r²SCAN+rVV10 run on Y4Sb3Te [Pmmm] finished: absorption cross section per unit volume of a small sphere in water from 400 to 700 nm = 11 μm²/μm³, absorption cross section per unit volume of a small sphere in water from 700 to 1350 nm = 6.1 μm²/μm³
r2SCAN run on ZrCuGaGe [P4/nmm, #129] finished: absorption cross section per unit volume of a small sphere in water from 400 to 700 nm = 15 μm²/μm³, absorption cross section per unit volume of a small sphere in water from 700 to 1350 nm = 6.8 μm²/μm³
r2SCAN run on klockmannite copper(II) selenide [P63/mmc, #194] finished: absorption cross section per unit volume of a small sphere in water from 400 to 700 nm = 17 μm²/μm³, absorption cross section per unit volume of a small sphere in water from 700 to 1350 nm = 18 μm²/μm³
r2SCAN run on Ca3In3Ga8 [Immm] finished: absorption cross section per unit volume of a small sphere in water from 400 to 700 nm = 9.9 μm²/μm³, absorption cross section per unit volume of a small sphere in water from 700 to 1350 nm = 4.3 μm²/μm³
r2SCAN run on Pd8AgGa2 [C2/m, #12] finished: absorption cross section per unit volume of a small sphere in water from 400 to 700 nm = 20 μm²/μm³, absorption cross section per unit volume of a small sphere in water from 700 to 1350 nm = 4.5 μm²/μm³
r2SCAN run on HfPt5Zn4 [P4/mmm, #123] finished: absorption cross section per unit volume of a small sphere in water from 400 to 700 nm = 23 μm²/μm³, absorption cross section per unit volume of a small sphere in water from 700 to 1350 nm = 4.7 μm²/μm³
r2SCAN run on Mn (manganese) [I4/mmm, #139] finished: absorption cross section per unit volume of a small sphere in water from 400 to 700 nm = 18 μm²/μm³, absorption cross section per unit volume of a small sphere in water from 700 to 1350 nm = 14 μm²/μm³
r2SCAN run on Sc4ZnGeC2 [P-6m2, #187] finished: absorption cross section per unit volume of a small sphere in water from 400 to 700 nm = 21 μm²/μm³, absorption cross section per unit volume of a small sphere in water from 700 to 1350 nm = 5.6 μm²/μm³
r²SCAN+rVV10 run on Ca2InBiSb [P21/m] finished: absorption cross section per unit volume of a small sphere in water from 400 to 700 nm = 20 μm²/μm³, absorption cross section per unit volume of a small sphere in water from 700 to 1350 nm = 7.0 μm²/μm³
r2SCAN run on CaCoGe3 [I4mm, #107] finished: absorption cross section per unit volume of a small sphere in water from 400 to 700 nm = 15 μm²/μm³, absorption cross section per unit volume of a small sphere in water from 700 to 1350 nm = 4.5 μm²/μm³
r2SCAN run on La2Pd4AgP3 [P-4m2, #115] finished: absorption cross section per unit volume of a small sphere in water from 400 to 700 nm = 16 μm²/μm³, absorption cross section per unit volume of a small sphere in water from 700 to 1350 nm = 7.6 μm²/μm³
r2SCAN run on HfAgIn2 [P4/mmm, #123] finished: absorption cross section per unit volume of a small sphere in water from 400 to 700 nm = 10 μm²/μm³, absorption cross section per unit volume of a small sphere in water from 700 to 1350 nm = 4.6 μm²/μm³
r2SCAN run on CaPtSb [Pnma, #62] finished: absorption cross section per unit volume of a small sphere in water from 400 to 700 nm = 15 μm²/μm³, absorption cross section per unit volume of a small sphere in water from 700 to 1350 nm = 9.5 μm²/μm³
r2SCAN run on BaCuSn2 [Cmcm] finished: absorption cross section per unit volume of a small sphere in water from 400 to 700 nm = 11 μm²/μm³, absorption cross section per unit volume of a small sphere in water from 700 to 1350 nm = 5.8 μm²/μm³
r2SCAN run on PdAg5 [Immm, #71] finished: absorption cross section per unit volume of a small sphere in water from 400 to 700 nm = 32 μm²/μm³, absorption cross section per unit volume of a small sphere in water from 700 to 1350 nm = 3.2 μm²/μm³
r2SCAN run on Ba2PdPt3As4 [P-4m2, #115] finished: absorption cross section per unit volume of a small sphere in water from 400 to 700 nm = 24 μm²/μm³, absorption cross section per unit volume of a small sphere in water from 700 to 1350 nm = 7.2 μm²/μm³
r2SCAN run on Ti2RhPd [P4/mmm, #123] finished: absorption cross section per unit volume of a small sphere in water from 400 to 700 nm = 14 μm²/μm³, absorption cross section per unit volume of a small sphere in water from 700 to 1350 nm = 4.6 μm²/μm³
r2SCAN run on Pd (palladium) [R-3m, #166] finished: absorption cross section per unit volume of a small sphere in water from 400 to 700 nm = 15 μm²/μm³, absorption cross section per unit volume of a small sphere in water from 700 to 1350 nm = 3.2 μm²/μm³
r2SCAN run on IrCuAg [P4/nmm, #129] finished: absorption cross section per unit volume of a small sphere in water from 400 to 700 nm = 13 μm²/μm³, absorption cross section per unit volume of a small sphere in water from 700 to 1350 nm = 2.9 μm²/μm³
r2SCAN run on Mg2Ni3Ge [P63/mmc, #194] finished: absorption cross section per unit volume of a small sphere in water from 400 to 700 nm = 19 μm²/μm³, absorption cross section per unit volume of a small sphere in water from 700 to 1350 nm = 4.8 μm²/μm³
r2SCAN run on Mg3RuIr2Sn3 [P-62m, #189] finished: absorption cross section per unit volume of a small sphere in water from 400 to 700 nm = 21 μm²/μm³, absorption cross section per unit volume of a small sphere in water from 700 to 1350 nm = 5.5 μm²/μm³
r²SCAN+rVV10 run on BaZn3Sb3 [P63/m, #176] finished: absorption cross section per unit volume of a small sphere in water from 400 to 700 nm = 7.3 μm²/μm³, absorption cross section per unit volume of a small sphere in water from 700 to 1350 nm = 8.1 μm²/μm³
r2SCAN run on Ca2ZnIn [P4/mmm, #123] finished: absorption cross section per unit volume of a small sphere in water from 400 to 700 nm = 26 μm²/μm³, absorption cross section per unit volume of a small sphere in water from 700 to 1350 nm = 6.7 μm²/μm³
r2SCAN run on BaRhIn2 [Cmcm, #63] finished: absorption cross section per unit volume of a small sphere in water from 400 to 700 nm = 22 μm²/μm³, absorption cross section per unit volume of a small sphere in water from 700 to 1350 nm = 6.7 μm²/μm³